Calculated properties

Within HISS, a vacancy on the Si site near the SiO2-on-4H-SiC(11-20) interface (4H-SiC side of interface 1, 0.7 Å deep, C_3O_1 site) (remark: one site in one model; a metastable level in HSE06; the defect moves or rebonds away from this site; includes a wider rearrangement of the stack; the same calculation in HSE06 missed its lab check) is found to have a transition level above valence band of 4H-SiC (+1/0) of 3.57 eV.